Simulation summary

cubic Au3Sn (Fm-3m) by N12-SX -> electronic DOS in a window of about ±0.2 eV centered on the Fermi energy 0.210 states/eV per atom, average v_F 11.39 10⁵ m/s
orthorhombic Co3Pt2PdNi2 (Pmmm), +1.2% uniaxial strain along [001] by r2SCAN -> optical reflectance for 589 nm light 69.06 %, refractive index at 589 nm 2.655, optical constant k at λ = 589 nm 4.579, refractive index at 193 nm 1.155, optical constant k at λ = 193 nm 1.649